[LAK on r2SCAN geometries] non-crystalline InGaZnO4, Zn atom (bonded to 4 O; 2.85 Å from the defect) at an O vacancy holding two H (charge +2; as one H on metal and a hydroxyl; the missing O was bonded to 3 In and 1 Zn; nearest metals In at 1.8 Å, Zn at 2.0 Å, In at 2.4 Å, In at 2.6 Å and Ga at 3.5 Å) (remark: such values missed their lab check; a learned potential made the glass; includes a lasting rearrangement of the glass; the sign means little, as η is near 1): quadrupole coupling C_Q of ⁶⁷Zn = -9.0 MHz